Simulation summary

PET-OMat-S (machine-learned potential) run on δ-TiCu in P4/mmm, +3.6% strain applied along the [100] axis finished: strain-induced change in total energy = -3.169 meV atom⁻¹, uniaxial stress (tension positive) = -0.537 GPa
PET-MAD-S 1.6 (machine-learned potential) run on W2GeSiO8 in Pmmm, +6.75% shear strain between [001] and [100] finished: strain-induced change in total energy = 22.22 meV atom⁻¹, stress in shear = 10.38 GPa
DFT-PBE run on TaVN2 in P-6, -0.75% uniaxial strain along [0001] finished: strain-induced change in total energy = 1.199 meV atom⁻¹, uniaxial stress (tension positive) = -4.480 GPa
PET-MAD-S 1.6+D3(BJ) (machine-learned potential) run on ordered CdTe0.25S0.75 in P-43m, +2.4% uniaxial deformation along [111], cell otherwise fixed finished: strain-induced change in total energy = 4.146 meV atom⁻¹, uniaxial stress (tension positive) = 2.001 GPa